Simulation summary

* MnFePtCo(110) surface (space group P4mm, #99), 8.0 Å film: PBEsol surface energy σ 2.32 J m-2
* In3AlP2As2(010) surface (space group Cm, #8), 4.1 Å film: PBEsol surface energy σ 0.55 J m-2
* ZrHfO4(010) surface (space group P21/m, #11), 6.9 Å film: PBE (remark: doubtful: it includes the strain energy of another functional's geometry) surface energy σ 1.16 J m-2
* body-centered tetragonal indium(100) surface, 3.8 Å film: LDA surface energy σ 0.63 J m-2; vs measured: In (I4/mmm): mean surface energy = 0.63 J/m² (generally measured just below melting point)
* Ti3Nb(100) surface (space group I4/mmm, #139), 3.9 Å film: PBEsol surface energy σ 1.80 J m-2
* LaAgZnAs2(11-20) surface (space group P3m1, #156), 8.6 Å film: PBE+D3(BJ) (remark: doubtful: it includes the strain energy of another functional's geometry) surface energy σ 1.00 J m-2
* FeNi4(001) surface (space group Immm, #71), 6.1 Å film: PET-OMat-S (machine-learned potential) surface energy σ 2.37 J m-2
* rock salt hafnium carbide(110) surface, 9.9 Å film: r2SCAN surface energy σ 3.83 J m-2; vs measured: HfC (phase not stated): mean surface energy = 2.13 J/m² (1723 K, multiphase equilibrium)